amorphous phase of In-Ga-Zn-O with 1:1:4 cation stoichiometry, Zn atom (bonded to 4 O and 1 H; to 5 O without the defect; 1.79 Å from the defect) at an O vacancy holding one H (charge +1; as H on metal; the missing O was bonded to 4 Zn; nearest metals Zn at 1.9 Å, Zn at 2.1 Å, Zn at 2.4 Å, Zn at 2.8 Å and Zn at 2.9 Å) by LAK on r2SCAN geometries (remark: such values missed their lab check; a learned potential made the glass) → zinc-67 quadrupolar coupling C_Q -9.2 MHz
amorphous InGaZnO4 (cooled at 270 K/ps), Zn atom (bonded to 4 O; 3.38 Å from the defect) at an O vacancy holding one H (charge +1; as H on metal; the missing O was bonded to 1 In, 1 Ga and 2 Zn; nearest metals Ga at 1.9 Å, Zn at 2.0 Å, In at 2.1 Å, Zn at 2.6 Å and Ga at 3.5 Å) by HSE06 on r2SCAN geometries (remark: such values missed their lab check; a learned potential made the glass) → zinc-67 quadrupolar coupling C_Q 37.9 MHz
amorphous In-Zn-O with In:Zn = 1:1, Zn atom (bonded to 4 O at 1.96 to 2.27 Å), quenched structure 3, no defects by DFT-r2SCAN (remark: such values missed their lab check; a learned potential made the glass; the sign means little, as η is near 1) → zinc-67 quadrupolar coupling C_Q 20.8 MHz, η (EFG) 0.99
amorphous In-Ga-Zn oxide (In:Ga:Zn = 4:1:1), Zn atom (bonded to 4 O; to 5 O without the defect; 3.53 Å from the defect) at interstitial H (charge -1; as a hydroxyl; nearest metals Ga at 2.5 Å, In at 2.6 Å, In at 2.7 Å, Ga at 2.8 Å and In at 3.1 Å) by DFT-r2SCAN (remark: such values missed their lab check; a learned potential made the glass; metals trap two of the electrons, and in HSE06 such forms are almost never as stable as charge +1; includes a lasting rearrangement of the glass) → zinc-67 quadrupolar coupling C_Q -30.0 MHz, η (EFG) 0.17
amorphous phase of In-Ga-Zn-O with 4:2:3 cation stoichiometry, Zn atom (bonded to 4 O at 1.91 to 2.08 Å), quenched structure 5, no defects by DFT-r2SCAN (remark: such values missed their lab check; a learned potential made the glass) → zinc-67 quadrupolar coupling C_Q -19.2 MHz, η (EFG) 0.42
amorphous Ga-Zn-O with Ga:Zn = 1:5, Zn atom (bonded to 4 O; 3.09 Å from the defect) at interstitial H (charge -1; as a hydroxyl; nearest metals Ga at 2.4 Å, Zn at 2.5 Å, Zn at 2.5 Å, Zn at 2.6 Å and Zn at 3.0 Å) by HSE06 on r2SCAN geometries (remark: such values missed their lab check; a learned potential made the glass; it may ionize in a larger cell; metals trap two of the electrons, and in HSE06 such forms are almost never as stable as charge +1; includes a lasting rearrangement of the glass; the sign means little, as η is near 1) → zinc-67 quadrupolar coupling C_Q -21.4 MHz
amorphous phase of In-Ga-Zn-O with 2:1:2 cation stoichiometry, Zn atom (bonded to 5 O at 1.96 to 2.49 Å), quenched structure 4, no defects by LAK on r2SCAN geometries (remark: such values missed their lab check; a learned potential made the glass) → zinc-67 quadrupolar coupling C_Q -20.1 MHz
amorphous phase of In-Ga-Zn-O with 3:1:2 cation stoichiometry, Zn atom (bonded to 4 O; 2.83 Å from the defect) at interstitial H (charge +1; as a hydroxyl; nearest metals Zn at 2.2 Å, Ga at 2.5 Å, Ga at 2.8 Å, Zn at 2.8 Å and In at 3.0 Å) by DFT-r2SCAN (remark: such values missed their lab check; a learned potential made the glass) → zinc-67 quadrupolar coupling C_Q 16.0 MHz, η (EFG) 0.70
amorphous phase of In-Ga-Zn-O with 5:1:3 cation stoichiometry, Zn atom (bonded to 5 O; to 4 O without the defect; 3.89 Å from the defect) at interstitial H (charge -1; as a hydroxyl; nearest metals Zn at 2.4 Å, Zn at 2.5 Å, In at 2.5 Å, In at 2.9 Å and In at 3.3 Å) by LAK on r2SCAN geometries (remark: such values missed their lab check; a learned potential made the glass; it may ionize in a larger cell; metals trap two of the electrons, and in HSE06 such forms are almost never as stable as charge +1; includes a lasting rearrangement of the glass; the sign means little, as η is near 1) → zinc-67 quadrupolar coupling C_Q -20.1 MHz
amorphous In-Zn-O with In:Zn = 1:2, Zn atom (bonded to 4 O at 1.90 to 1.99 Å), quenched structure 1, no defects by r2SCAN with semicore states (remark: such values missed their lab check; a learned potential made the glass) → zinc-67 quadrupolar coupling C_Q -19.2 MHz
amorphous phase of In-Ga-Zn-O with 1:1:2 cation stoichiometry, Zn atom (bonded to 5 O; 3.52 Å from the defect) at an O vacancy holding one H (charge +1; as H on metal; the missing O was bonded to 2 In and 2 Zn; nearest metals Zn at 1.9 Å, In at 2.1 Å, In at 2.5 Å, Zn at 3.0 Å and Ga at 3.4 Å) by HSE06 on r2SCAN geometries (remark: such values missed their lab check; a learned potential made the glass) → zinc-67 quadrupolar coupling C_Q 15.1 MHz
amorphous phase of In-Ga-Zn-O with 2:1:1 cation stoichiometry, Zn atom (bonded to 4 O at 1.91 to 2.01 Å), quenched structure 1, no defects by LAK on r2SCAN geometries (remark: such values missed their lab check; a learned potential made the glass; the sign means little, as η is near 1) → zinc-67 quadrupolar coupling C_Q -8.5 MHz
amorphous Ga-Zn-O with Ga:Zn = 1:1, Zn atom (bonded to 4 O; 2.41 Å from the defect) at interstitial H (charge -1; as H on metal; nearest metals Ga at 1.6 Å, Zn at 2.4 Å, Ga at 3.0 Å, Ga at 3.2 Å and Zn at 3.3 Å) by DFT-r2SCAN (remark: such values missed their lab check; a learned potential made the glass; usually not the lowest form at this charge) → zinc-67 quadrupolar coupling C_Q 22.7 MHz, η (EFG) 0.64
amorphous phase of In-Ga-Zn-O with 5:1:6 cation stoichiometry, Zn atom (bonded to 4 O; 3.30 Å from the defect) at an O vacancy (charge 0; the missing O was bonded to 3 In and 1 Zn; nearest metals In at 1.5 Å, Zn at 1.8 Å, In at 2.3 Å, In at 2.9 Å and Zn at 3.3 Å) by HSE06 on r2SCAN geometries (remark: such values missed their lab check; a learned potential made the glass) → zinc-67 quadrupolar coupling C_Q 19.0 MHz
amorphous Ga-Zn-O with Ga:Zn = 1:2, Zn atom (bonded to 4 O; 2.86 Å from the defect) at interstitial H (charge -1; as H on metal; nearest metals Zn at 1.6 Å, Zn at 1.7 Å, Zn at 2.9 Å, Ga at 3.0 Å and Zn at 3.2 Å) by LAK on r2SCAN geometries (remark: such values missed their lab check; a learned potential made the glass; usually not the lowest form at this charge) → zinc-67 quadrupolar coupling C_Q 32.8 MHz
amorphous In-Ga-Zn oxide (In:Ga:Zn = 1:3:2), Zn atom (bonded to 3 O; to 4 O without the defect; 1.80 Å from the defect) at an O vacancy (charge 0; the missing O was bonded to 2 Ga and 1 Zn; nearest metals Ga at 1.6 Å, Ga at 1.7 Å, Zn at 1.8 Å, Ga at 3.7 Å and Zn at 3.9 Å) by LAK on r2SCAN geometries (remark: such values missed their lab check; a learned potential made the glass) → zinc-67 quadrupolar coupling C_Q 9.5 MHz
amorphous phase of In-Ga-Zn-O with 3:1:1 cation stoichiometry, Zn atom (bonded to 5 O; to 4 O without the defect; 3.71 Å from the defect) at an O vacancy (charge 0; the missing O was bonded to 2 In and 1 Zn; nearest metals In at 1.7 Å, Zn at 1.8 Å, In at 1.9 Å, In at 3.3 Å and Zn at 3.3 Å) by LAK on r2SCAN geometries (remark: such values missed their lab check; a learned potential made the glass; it may ionize in a larger cell; includes a lasting rearrangement of the glass) → zinc-67 quadrupolar coupling C_Q -16.1 MHz
amorphous phase of In-Ga-Zn-O with 2:1:3 cation stoichiometry, Zn atom (bonded to 5 O at 1.94 to 2.25 Å), quenched structure 2, no defects by r2SCAN with semicore states (remark: such values missed their lab check; a learned potential made the glass) → zinc-67 quadrupolar coupling C_Q -25.4 MHz
amorphous In-Zn oxide (In:Zn = 1:5), Zn atom (bonded to 4 O; 2.65 Å from the defect) at interstitial H (charge +1; as a hydroxyl; nearest metals Zn at 2.4 Å, Zn at 2.5 Å, Zn at 2.5 Å, Zn at 2.6 Å and Zn at 2.7 Å) by DFT-r2SCAN (remark: such values missed their lab check; a learned potential made the glass; includes a lasting rearrangement of the glass) → zinc-67 quadrupolar coupling C_Q 29.2 MHz, η (EFG) 0.31
amorphous In-Ga-Zn oxide (In:Ga:Zn = 1:2:1), Zn atom (bonded to 4 O at 1.89 to 2.01 Å), defect-free, quenched sample 2 by DFT-r2SCAN (remark: such values missed their lab check; a learned potential made the glass) → zinc-67 quadrupolar coupling C_Q 28.9 MHz, η (EFG) 0.55